Computed values

r2SCAN ΔSCF on r2SCAN+rVV10 geometries gives an O atom (in O4Ru; bonded to Ru; one of 2 alike) of reacted RuO4 (turned into CH3O4Ru (with CH3 from the slab, on Si)) on a-SiO2 (4.1 Si-CH3/nm²) (surface concentration Γ = 0.69 nm⁻²) (remark: not checked against measurements; one small patch, and a learned potential made the glass; other products may be lower) an initial-state part of the O 1s shift (relative to O bonded to Ru in gaseous RuO4) of -1.14 eV.